Simulation summary

At the DFT (r2SCAN) level, YZn2 (space group Imma, No. 74) shows a calculated Eg of 0.00 eV.

According to DFT (r2SCAN), Ca8Zn2Al (space group Immm, No. 71) has a calculated Eg of 0.00 eV.

At the r2SCAN+U level, Zn3V9O16 (space group C2, No. 5) shows a calculated Eg of 0.74 eV.

At the hybrid DFT (HSE06) level, Rb2PaU2S6 (space group C2/m, No. 12) shows a calculated Eg of 0.87 eV.